Compound & Case & Functional & Remark & Vacuum level with the adsorbate relative to that of the adsorbate-free surface [eV] \\
\hline
OH-terminated amorphous SiO$_{2}$ (4.1 OH nm⁻²) & intact adsorbed NMe3, surface concentration Γ = 0.69 nm⁻² & r2SCAN on r2SCAN+rVV10 geometries & one small patch, and a learned potential made the glass; the surface is metastable, as it has a lower form; at best metastable, as a reacted form is lower & -0.53 \\
bare Si(100), with buckled dimers (p(2×2)) & reacted SiMe3(OH) (split into C3H9Si (on Si) and OH (on Si)), coverage 0.85 per nm² & r2SCAN on r2SCAN+rVV10 geometries & other products may be lower & -0.50 \\
hydroxylated α-Al2O3(0001), with 15.3 bridging OH per nm² & reacted PCl3 (split into Cl2P (on O) and HCl (with H from the slab, with no bond to the surface)), coverage 0.73 per nm² & r2SCAN on r2SCAN+rVV10 geometries & other products may be lower & 1.30 \\
bare amorphous InGaZnO4 & reacted (3-dimethylaminopropyl)dimethylindium (split into C6H15InN (on O) and CH3 (on In)), coverage 0.86 per nm² & r2SCAN on r2SCAN+rVV10 geometries & one small patch, and a learned potential made the glass; other products may be lower & -1.26 \\
pristine ($\bar{1}$11) facet of m-HfO$_{2}$ & reacted SiF4 (split into F3Si (on Hf and O) and F (on Hf)), surface concentration Γ = 0.76 nm⁻² & r2SCAN on r2SCAN+rVV10 geometries & other products may be lower & 0.22 \\
clean β-Si$_{3}$N$_{4}$(0001) surface & adsorbed product of the step SiMe3(NMe2) → SiMe3* + NMe2*, surface concentration Γ = 0.67 nm⁻² & r2SCAN on r2SCAN+rVV10 geometries & the surface is metastable, as it has a lower form; the product may have lower forms & -0.83 \\